First-principles data

Formula & Symmetry & System & lab value & Theory & net spin moment [μB/atom] \\
\hline
cubic FeSi & P2$_{1}$3, #198 & same cell size and shape as RuSi & unstrained FeSi (phase not stated): saturation moment per atom = 0.1 μB (5 K, disordered alloy, per Fe atom, magnetisation measurements) & DFT (PBE) & 0.52 \\